Calculated properties

Compound, Space group, System, Theory, Valence band maximum below the vacuum level [eV]
ZrSnS3, Pnma, "(001) surface, ending in S over Sn, from the bulk band edges", hybrid DFT (HSE06), 5.9
half-Heusler YNiBi, -, "(100) slab, terminated by Ni over YBi, from the bulk band edges", hybrid DFT (HSE06), 3.7
As4 Cd1 Si2 Zn1, I-4, "(100) slab, terminated by As over As and CdZnSi2, from the bulk band edges", hybrid DFT (HSE06), 5.3
Mn1 S4 Se2 W2, Pc, "(100) slab, terminated by S over W, S and Se, from the bulk band edges", hybrid DFT (HSE06), 4.9